Simulation summary

| Formula | Symmetry | Method | Magnetization M [μB/atom] |
|---|---|---|---|
| V$_{3}$Cr$_{2}$Al$_{2}$ | R-3m, no. 166 | r2SCAN meta-GGA | 0.18 |
| KRe$_{7}$O$_{17}$(PO$_{4}$)$_{2}$ | Cm, no. 8 | r2SCAN meta-GGA | 0.00 |
| CuCo$_{2}$Br$_{6}$ | C2/c, no. 15 | r²SCAN+U+rVV10 | 0.00 |
| KPuSn$_{2}$Cl$_{8}$ | P-1, no. 2 | r²SCAN+rVV10 | 0.42 |
| NbFe4Ni15 | P4/mmm | r2SCAN meta-GGA | 0.00 |
| Cs$_{2}$Cu$_{3}$TiF$_{12}$ | P2$_{1}$/c, no. 14 | r²SCAN+U | 0.00 |
| EuMgNiH$_{4}$ | P2$_{1}$3, no. 198 | r2SCAN meta-GGA | 1.00 |
| MgCoNiSn | F-43m, no. 216 | r2SCAN meta-GGA | 0.36 |
| KCuP3O9 | P1 | r2SCAN meta-GGA | 0.07 |
| FeRh6Ga | C2/m | r2SCAN meta-GGA | 0.00 |
| MnTa$_{4}$S$_{8}$ | P6$_{3}$/mmc, no. 194 | r2SCAN meta-GGA | 0.30 |
| Ni$_{2}$CrSe$_{6}$ | C2/m, no. 12 | r²SCAN+rVV10 | 0.29 |
| NbFeGa | Imma | r2SCAN meta-GGA | 0.78 |
| V$_{12}$CrGe$_{3}$ | Pmmm, no. 47 | r2SCAN meta-GGA | 0.07 |
| Rb$_{3}$MnGe$_{2}$Br$_{9}$ | P-3m1, no. 164 | r²SCAN+U+rVV10 | 0.00 |
| C$_{6}$H$_{14}$Cr$_{3}$N$_{2}$O$_{10}$ | P-1, no. 2 | r²SCAN+U+rVV10 | 0.00 |